DFT results

## face-centered cubic Au
LDA results
density of states within about 0.4 eV of the Fermi energy: 0.312 states/eV per atom

## rhombohedral indium aluminum gallium oxide (In2AlGaO6) in R3, #146, substitutional Cd on the Al site, on 1 of 4 sublattice sites
PBE results
substitutional energy: 6.58 eV